INiO6Rb (P312, no. 149), at 3 GPa by revTPSS (remark: doubtful) → directionally averaged hole effective mass (harmonic mean) 3.886 m₀
HfZrMo4O16 (C2), at 5 GPa by r2SCAN → directionally averaged hole effective mass (harmonic mean) 1.908 m₀
ordered Cd0.75Hg0.25S0.75Se0.25 (Amm2, no. 38) by v2-sregTM → directionally averaged hole effective mass (harmonic mean) 0.256 m₀
ordered Sn0.75Si0.25O2 (C222, no. 21) by PBEsol (remark: doubtful) → directionally averaged hole effective mass (harmonic mean) 3.035 m₀
Cs2TaSBr5 (I4mm) by TPSS (remark: doubtful) → directionally averaged hole effective mass (harmonic mean) 1.768 m₀
LiCd2GaS4 (I-4), +4.5% biaxial strain in the (001) plane, other dimensions held by mBEEF → directionally averaged hole effective mass (harmonic mean) 0.691 m₀
Al6BGaN8 (P3m1, no. 156), at the lattice parameters of InAl6BN8 by r2SCAN → directionally averaged hole effective mass (harmonic mean) 0.729 m₀
CaFLiSe (P4/nmm, no. 129) by PBEsol (remark: doubtful) → directionally averaged hole effective mass (harmonic mean) 0.754 m₀